DFT results

We ran rev-vdW-DF2 on Mo(N(CH3)2)2 adsorbed on a (110)-oriented, silicon-terminated Mo5Si3 substrate and found that its Bader charge on the adsorbate (net) is 0.02 e, its change in work function due to adsorption of one adsorbate per 1.01 nm² is -1.28 eV and its highest adsorbate normal-mode frequency (harmonic approximation) is 3023 1/cm.

When an O atom (bonded to 1 In, 1 Ga and 1 Zn; 3.23 Å from the defect) at an O vacancy (charge 0; the missing O was bonded to 2 In and 2 Zn; nearest metals In at 1.7 Å, Zn at 1.9 Å, In at 2.1 Å, Zn at 2.1 Å and Ga at 3.4 Å) in amorphous InGaZnO4 with a low mass density of 5.24 g cm⁻³ is calculated with DFT (r2SCAN) (remark: such values missed their lab check; a learned potential made the glass), the ¹⁷O quadrupole coupling C_Q (eQV_zz/h) is 4.60 MHz and the electric field gradient asymmetry parameter is 0.63.

We ran DFT (r2SCAN) on an interstitial N2 molecule in a-InGaZnO of composition In:Ga:Zn = 1:1:2 (N2 molecule with both N atoms unattached to metals, charge state 0) (remark: a learned potential made the glass) and found that its d(N–N) is 1.094 Å, its highest harmonic vibrational frequency of the defect atoms (host fixed) is 2392 1/cm and its mean q_Bader of that N is -0.04 e.

When the etch step *MoBr3 + *Br → MoBr4(g) (the Mo is an adatom, and takes Br from the terrace) on Mo(110) with 3.6 Br per nm² on its terrace (1.12 nm² cell) is calculated with transition-state theory on rev-vdW-DF2//r2SCAN+rVV10 (remark: not checked against measurements; the products lie above the transition state), the log10 of the kinetic constant in s⁻¹ for going from an intermediate over the transition state at 25 °C is 7.3, the log10 of the kinetic constant in s⁻¹ for going from an intermediate over the transition state at 250 °C is 9.4 and the log10 of the kinetic constant in s⁻¹ for going from an intermediate over the transition state at 600 °C is 10.5.

When the reaction Mo(PhEt)2 → Mo(PhEt)* + PhEt (Mo(PhEt)2 = bis(ethylbenzene)molybdenum) at a full inhibitor layer of acetic acid (bound by AcOH + NH2* → C2H3O2* + NH3; 4.3 per nm²), less one molecule per cell, on amorphous Si3N4 with 4.3 NH2 and 4.3 NH per nm² (1.16 nm² cell, gas at 10 Pa) is calculated with transition-state theory on ωB97M-V//r2SCAN+rVV10 (remark: not checked against measurements; from a constrained structure, not a true saddle; its edge-sharing tetrahedra may be unusually reactive; one patch of a glass that a learned potential made; other bonds change too; the slab has a lower form; the true top may be higher; with estimated vibrations), the log10(net TOF / s⁻¹) at 150 °C, without competing reactions is -16.1, the log10(net TOF / s⁻¹) at 250 °C, without competing reactions is -13.6 and the log10(net TOF / s⁻¹) at 350 °C, without competing reactions is -11.9.

We ran r2SCAN+rVV10 on the reaction O-H* + HfCp2Me2 → O-Hf(C5H5)2Me* + CH4 (first ligand exchange) on α-cristobalite SiO2(101) with single silanols (one OH per surface Si) at 4.9 per nm² (slab model with a 1.63 nm² lateral cell) (remark: not checked against measurements) and found that its precursor-state adsorption energy before reaction (negative = bound) is -0.73 eV, its reaction energy ΔE, separated reactants → separated products is -2.56 eV, its reaction energy to the adsorbed product state, referenced to the separated reactants, before desorption is -2.74 eV and its desorption energy E_des (gaseous product) is 0.18 eV.

We ran PW6B95-D3(BJ)//ωB97X-D3(BJ) on the gas-phase addition of H2O to WOCl4 to form W(OH)2Cl4 (remark: not checked against measurements) and found that its ΔHr(T = 298 K) is 6.7 kJ mol⁻¹.

When gaseous Ni(C5Me5)2 is calculated with ωB97M-V//PBE0-D3(BJ), the ground-state multiplicity is 3.